MoAlSb in I4mm was studied in PET-OMAD-S (machine-learned potential), where its bulk modulus equals 149 GPa.
Mo3Ni in Pm-3n was studied in LDA, where its bulk modulus equals 287 GPa.